{"formula": "[TaO(NH3)(OH)3(H2O)] in water", "case": "distorted octahedral, S = 0", "xc": "ωB97M-V/SMD//B3LYP-D4 with no outer waters", "Wiberg bond index between Ta and coordinated ammonia": 0.35, "Ta–O(oxo) WBI": 1.71, "Ta–OH Wiberg bond index (min)": 0.74, "highest WBI among the Ta–OH bonds": 0.80, "tantalum–water Wiberg bond order (WBO)": 0.20}